First-principles data

Calculations on Ba2LaIrO6 in Fm-3m with r2SCAN yield an electrons per atom (filled shells, Ir 5d) of 6.2, a band centre from the Fermi level (filled shells, Ir 5d) of -4.65 eV, an electrons per atom (filled shells, O 2p) of 4.9 and a band centre from the Fermi level (filled shells, O 2p) of -3.50 eV.

With r2SCAN, we obtain for V2Co3Ga2 in R-3m an electrons per atom (filled shells, V 3d) of 3.9, a band centre from the Fermi level (filled shells, V 3d) of -2.44 eV, an electrons per atom (filled shells, Co 3d) of 7.9, a band centre from the Fermi level (filled shells, Co 3d) of -2.44 eV, an electrons per atom (filled shells, Ga 4s) of 1.1 and a band centre from the Fermi level (filled shells, Ga 4s) of -7.32 eV.